Computed values

inverse spinel MgGa2O4 (Imma), +0.75% uniaxial strain along [001]
functional: DFT-PBEsol
elastic strain energy: 0.276 meV/atom
σ (uniaxial, tension positive): 1.316 GPa

SrBi2O6 (P-31m), -3% uniaxial strain parallel to [0001]
functional: MACE-MPA-0 (machine-learned potential)
remark: without LO-TO splitting
highest optical phonon frequency at Γ: 580 cm⁻¹